DFT results

At the PET-OMat-S+D3(BJ) (machine-learned potential) level, ICl (space group Cmcm) (remark: doubtful: it relaxed to a cell whose proportions differ from the given one's by over 8%) shows a lowest optical phonon at the zone centre (negative if imaginary) of 47.85 cm⁻¹.

At the DFT (LDA) level, NaCuS (space group P6₃/mmc) shows a lowest optical phonon at the zone centre (negative if imaginary) of 63.60 cm⁻¹.

According to DFT-PBEsol, CoMo₃ (space group Immm) (+1% uniaxial deformation along [001]) has a lowest optical phonon at the zone centre (negative if imaginary) of 125.1 cm⁻¹.

At the DFT-PBEsol level, Ga3BN2P2 (space group Pm) shows a lowest optical phonon at the zone centre (negative if imaginary) of 89.84 cm⁻¹.

At the DFT-HSE06 level, AgZn₄ (space group C2/m) shows a lowest optical phonon at the zone centre (negative if imaginary) of 74.10 cm⁻¹.

At the r2SCAN+D3(BJ) level, Hf₂ZrSSe₅ (space group Cm) ((001) plane strained biaxially by +1%) shows a lowest optical phonon at the zone centre (negative if imaginary) of 56.60 cm⁻¹.

At the DFT-PBEsol level, LaTe₂ (space group C2/m) (+1.5% uniaxial deformation along [100]) shows a lowest optical phonon at the zone centre (negative if imaginary) of 38.95 cm⁻¹.

At the DFT-PBEsol level, Rb₃P (space group P6₃/mmc) shows a lowest optical phonon at the zone centre (negative if imaginary) of 38.91 cm⁻¹.

At the DFT-r2SCAN level, alpha-Co (space group P6₃/mmc) shows a lowest optical phonon at the zone centre (negative if imaginary) of -280.9 cm⁻¹.

At the DFT-PBEsol level, Rb₃Ag₂AuCl₆ (space group C2/m) shows a lowest optical phonon at the zone centre (negative if imaginary) of 18.09 cm⁻¹, a mean electronic relative permittivity of 2.289 and a long-wavelength refractive index (mean over directions) of 1.513.

According to DFT-r2SCAN, GeO₂ (space group Pnma) has a lowest optical phonon at the zone centre (negative if imaginary) of 58.70 cm⁻¹.

According to DFT-PBEsol, BaCd₂O₃ (space group P3̄m1) has a lowest optical phonon at the zone centre (negative if imaginary) of 65.26 cm⁻¹.

At the DFT-r2SCAN level, rock-salt ZrC (space group Fm-3m) (-2% uniaxial strain along [111]) shows a lowest optical phonon at the zone centre (negative if imaginary) of 398.9 cm⁻¹.

According to PET-OMat-S (machine-learned potential), HgMnSeTe (space group P3m1) (remark: not the ground state) has a lowest optical phonon at the zone centre (negative if imaginary) of 15.22 cm⁻¹.

According to DFT (LDA), HfNb2Se6 (space group P-31m) has a lowest optical phonon at the zone centre (negative if imaginary) of 90.51 cm⁻¹.

According to DFT-PBEsol, La₆InAgZn₄ (space group I4/mmm) (using the Y₆InAgZn₄ cell parameters) has a lowest optical phonon at the zone centre (negative if imaginary) of -41.03 cm⁻¹.

According to MACE-MPA-0 (machine-learned potential), MgPdCuGa (space group F4̄3m) has a lowest optical phonon at the zone centre (negative if imaginary) of 96.31 cm⁻¹.

According to optB88-vdW, α-PbO (space group P4/nmm) (+3% biaxial strain in the (110) plane, other dimensions held) has a lowest optical phonon at the zone centre (negative if imaginary) of 76.34 cm⁻¹.

At the DFT-HSE06 level, MgZn4S3Te2 (space group Imm2) (on the lattice of CdZn4S3Te2) shows a lowest optical phonon at the zone centre (negative if imaginary) of 43.18 cm⁻¹.

At the optPBE-vdW level, NbVAu₂ (space group P4/mmm) shows a lowest optical phonon at the zone centre (negative if imaginary) of 71.84 cm⁻¹.

According to DFT-r2SCAN, BeZn₃S₄ (space group P4̄3m) has a lowest optical phonon at the zone centre (negative if imaginary) of 97.16 cm⁻¹, a mean electronic relative permittivity of 5.317, a long-wavelength refractive index (mean over directions) of 2.306 and a birefringence (extraordinary less ordinary index) of 0.000.

At the DFT-PBEsol level, MgCd3S3Se (space group P3m1) (-1.2% biaxial strain in the (0001) plane) shows a lowest optical phonon at the zone centre (negative if imaginary) of 30.26 cm⁻¹.

According to PET-OMat-S (machine-learned potential), Fe₂CoGa (space group F4̄3m) has a lowest optical phonon at the zone centre (negative if imaginary) of 205.4 cm⁻¹.

According to DFT-r2SCAN, MgCdZn2Se4 (space group R3m) (on the lattice of MgCdZn2S4) has a lowest optical phonon at the zone centre (negative if imaginary) of 10.00 cm⁻¹, a mean electronic relative permittivity of 5.823 and a long-wavelength refractive index (mean over directions) of 2.413.

According to DFT-r2SCAN, Li₂Ba₂ZrS₅ (space group C2/m) ((001) plane strained biaxially by -0.5%) has a lowest optical phonon at the zone centre (negative if imaginary) of 43.48 cm⁻¹, a mean electronic relative permittivity of 5.366 and a long-wavelength refractive index (mean over directions) of 2.317.

At the DFT-r2SCAN level, Cd3BeS3Te (space group P3m1) shows a lowest optical phonon at the zone centre (negative if imaginary) of 19.36 cm⁻¹.

At the DFT-PBEsol level, Zr₂CB (space group P4mm) shows a lowest optical phonon at the zone centre (negative if imaginary) of 84.25 cm⁻¹, a resistivity from phonons at 300 K (in the basal plane) of 9.210 μΩ cm, a resistivity from phonons at 300 K (along c) of 22.54 μΩ cm, an electron-phonon coupling constant λ of 0.289 and an electrons' mean free path at 300 K of 12.03 nm.

According to DFT-PBEsol, Cu2HgTiSe4 (space group I-42m) has a lowest optical phonon at the zone centre (negative if imaginary) of 33.45 cm⁻¹.

According to HISS+SOC, ScHfZr₂ (space group P4/mmm) has a lowest optical phonon at the zone centre (negative if imaginary) of -124.9 cm⁻¹.

According to PET-OMat-S (machine-learned potential), CoZn₃ (space group I4/mmm) (using the CoPt₃ cell parameters) has a lowest optical phonon at the zone centre (negative if imaginary) of 93.71 cm⁻¹.

According to PET-OMat-S (machine-learned potential), AlBP₂ (space group P3m1) (using the GaBP₂ cell parameters) has a lowest optical phonon at the zone centre (negative if imaginary) of 77.33 cm⁻¹.

According to DFT-PBEsol, InAl₃AsSb₃ (space group R3m) has a lowest optical phonon at the zone centre (negative if imaginary) of 32.14 cm⁻¹, a mean lattice thermal conductivity at 300 K of 10.46 W/(m K), a lattice thermal conductivity across the c axis at 300 K of 12.70 W/(m K) and a mean lattice thermal conductivity at 300 K with a single isotope of each element of 10.55 W/(m K).